methylated amorphous SiO2 (a model of SiOCH), with 2.8 Si-CH3 and 1.4 OH per nm², reaction [C2H3O2]* + Ru(EtCp)(NC4H4) → EtCp* + [C2H3O2]Ru(NC4H4) (Ru(EtCp)(NC4H4) = (ethylcyclopentadienyl)(pyrrolyl)ruthenium) at a full inhibitor layer of acetic acid (bound by AcOH + OH* → C2H3O2* + H2O; 0.7 per nm²), 1.45 nm² cell by rev-vdW-DF2//r2SCAN+rVV10 (remark: not checked against measurements; one patch of a glass that a learned potential made; the slab may have a lower form) → ΔE, separated reactants → separated products 2.73 eV
fluorite-type AuGa<sub>2</sub>, at the r2SCAN equilibrium geometry by DFT-r2SCAN → mean Fermi velocity v<sub>F</sub> 12.8 ×10⁵ m/s